DFT results

When ZnSiN2 [#166] (-0.8% biaxial strain parallel to (0001)) is calculated with PBEsol, the speed of sound (longitudinal, polycrystalline) is 8.618 km/s, the aggregate shear-wave velocity V_S is 4.719 km/s and the elastic Debye temperature θ_D is 770.0 K.

When MoAg intermetallic [#51] is calculated with MACE-MPA-0 (machine-learned potential) (remark: without LO-TO splitting), the top zone-centre optical mode is 175 cm⁻¹.

We ran PET-MAD-S 1.6 (machine-learned potential) on AlNbC [R3m] and found that its single-crystal elastic constant C44 is 101.1 GPa, its ν_H is 0.269, its speed of sound (longitudinal, polycrystalline) is 6.952 km/s, its aggregate shear-wave velocity V_S is 3.907 km/s and its elastic Debye temperature θ_D is 555.1 K.

We ran PBEsol on the titanium tantalum carbide TiTaC2 [#123] and found that its ⟨ρλ⟩ (orientational average) is 9.353 10⁻¹⁶ Ω m², its in-plane ρ_0 × λ (⊥ c) is 9.335 10⁻¹⁶ Ω m², its ρλ along the c-axis is 9.389 10⁻¹⁶ Ω m², its ν_H is 0.202, its speed of sound (longitudinal, polycrystalline) is 7.830 km/s and its aggregate shear-wave velocity V_S is 4.784 km/s.